| formula | symmetry | case | method | result |
|---|---|---|---|---|
| SnTe2 (tin ditelluride) | - | 2D sheet | DFT-PBE | frequency of the lowest Γ-point optical mode (negative values denote imaginary frequencies) 68.12 cm^-1 |
| Sn3S2Se | P-3m1 | on the lattice of Cd3S2Se | PET-OMat-S (machine-learned potential) | c11 153.8 GPa; c12 77.85 GPa; c13 109.6 GPa; c33 98.94 GPa; c44 74.51 GPa |